Task: estimate the r²SCAN result for the H interstitial solute at the 70° (10 -6 -4 1)/(8 -6 -2 -9) asymmetric GB in hcp-Ru (112 sites prescreened with a machine-learned potential, this one at rank 2 from the most stable, 0.99 solute atoms per square nanometre).
Answer: minimum H-Ru internuclear distance 1.89 Å, net atomic charge of the H solute from Bader analysis -0.19 e and atomic volume of the H solute (Voronoi) 9.2 Å^3